Computed values

We ran DFT (PBEsol) on Zr$_2$NO [R$\bar{3}$m] and found that its density of states within about 0.2 eV of the Fermi level is 0.391 states/eV per atom and its mean Fermi velocity is 7.248 10⁵ m/s.
We ran DFT (PBE) on Y$_2$ScInN$_4$ [I4/mmm] ((110)-plane biaxial strain: +2%, cell clamped out of plane) and found that its mean distance to the nearest neighbour is 2.358 Å, its shortest distance from In to its first shell of neighbours is 2.408 Å and its longest distance from In to its first shell of neighbours is 2.620 Å.
When Fe$_2$Co$_3$Ni$_3$ [P$\bar{4}$m2] (-2.4% isotropic strain within the (001) plane) is calculated with r2SCAN+rVV10, the density of states within about 0.2 eV of the Fermi level is 0.673 states/eV per atom, the spin polarisation near the Fermi level is -58.80 % and the largest spin moment on one atom is 2.934 μB.
When MoSi$_2$C$_3$ [P3m1] (+1% isotropic strain within the (0001) plane) is calculated with DFT (PBEsol), the density of states within about 0.4 eV of the Fermi level is 0.341 states/eV per atom, the energy relative to the unstrained cell is 3.232 meV/atom and the mean in-plane stress, positive in tension is 4.716 GPa.
When In$_6$Se$_7$ [P2$_1$/m] (-0.75% isotropic strain within the (100) plane) is calculated with DFT (PBEsol), the energy relative to the unstrained cell is 0.656 meV/atom and the mean in-plane stress, positive in tension is -0.533 GPa.
When SbTaO$_4$ [Pmn2$_1$] is calculated with DFT (PBEsol) (remark: without LO-TO splitting), the highest zone-center phonon frequency is 763 cm⁻¹.
We ran DFT (PBE) on Cu$_2$NiAg [F$\bar{4}$3m] and found that its density of states within about 0.2 eV of the Fermi level is 0.463 states/eV per atom and its mean Fermi velocity is 5.720 10⁵ m/s.
We ran DFT (PBEsol) on NiAs-type chromium monotelluride [P6$_3$/mmc] (sheared by +2.25% between the [11$\bar{2}$0] and [0001] axes) and found that its net magnetic moment is 1.9 μB per atom. In the lab, unstrained CrTe (hexagonal pyrrhotite structure, P63/mmc) shows a saturation moment per atom of 1.2 μB (0 K).
We ran DFT-LDA on BN [Fmm2] (+1.5% biaxial strain in the (010) plane) and found that its lowest optical phonon at the zone centre (negative if imaginary) is 738.7 cm⁻¹.
We ran DFT (PBE) on InAl$_4$P$_5$ [R3m] ([0001] axis strained uniaxially by -2%) and found that its volume is 22 Å³ per atom.
We ran GW (G0W0@PBE) on barium chloride [P$\bar{3}$m1] and found that its calculated band gap is 7.3 eV.
When GaIn3O6 [Pm] is calculated with HSE06@PBE, the calculated smallest direct gap is 2.645 eV.